First-principles data

r2SCAN predicts that SrB$_{12}$H$_{12}$ (space group P31c, trigonal) (remark: signs depend on the cell's orientation) has a second harmonic generation (SHG) coefficient d$_{33}$ of 3.51 pm/V, a second harmonic generation (SHG) coefficient d$_{31}$ of -1.72 pm/V and a second harmonic generation (SHG) coefficient d$_{11}$ of 0.10 pm/V. r2SCAN gives Ca$_4$Bi$_6$O$_{13}$ (space group Amm2, orthorhombic) (remark: signs depend on the cell's orientation) a second harmonic generation (SHG) coefficient d$_{32}$ of 4.17 pm/V, a second harmonic generation (SHG) coefficient d$_{33}$ of 1.70 pm/V and a second harmonic generation (SHG) coefficient d$_{31}$ of -0.86 pm/V. r2SCAN predicts that ZnGa$_2$Te$_3$Se (space group P1, triclinic) (remark: signs depend on the cell's orientation) has a second harmonic generation (SHG) coefficient d$_{14}$ of -81.7 pm/V, a second harmonic generation (SHG) coefficient d$_{32}$ of -18.3 pm/V, a second harmonic generation (SHG) coefficient d$_{13}$ of -11.6 pm/V, a second harmonic generation (SHG) coefficient d$_{16}$ of 9.78 pm/V, a second harmonic generation (SHG) coefficient d$_{22}$ of -8.46 pm/V and a second harmonic generation (SHG) coefficient d$_{11}$ of -5.99 pm/V. r2SCAN gives Ag$_2$CdGeS$_4$ (space group I-42m, tetragonal) (remark: signs depend on the cell's orientation) a second harmonic generation (SHG) coefficient d$_{14}$ of -14.8 pm/V. r2SCAN predicts that AgAlSiTe4 (space group I-4) (remark: signs depend on the cell's orientation) has a second harmonic generation (SHG) coefficient d$_{14}$ of 74.6 pm/V and a second harmonic generation (SHG) coefficient d$_{31}$ of -28.8 pm/V. r2SCAN predicts that SrAu$_2$GeSe$_4$ (space group I222, orthorhombic) (remark: signs depend on the cell's orientation) has a second harmonic generation (SHG) coefficient d$_{14}$ of -28.7 pm/V. r2SCAN gives defect chalcopyrite CdGa2S4 (space group I-4) (remark: signs depend on the cell's orientation) a second harmonic generation (SHG) coefficient d$_{14}$ of 16.3 pm/V and a second harmonic generation (SHG) coefficient d$_{31}$ of -2.51 pm/V. r2SCAN predicts that Na$_3$AsS$_3$ (space group P2$_1$3, cubic) (remark: signs depend on the cell's orientation) has a second harmonic generation (SHG) coefficient d$_{14}$ of 0.42 pm/V.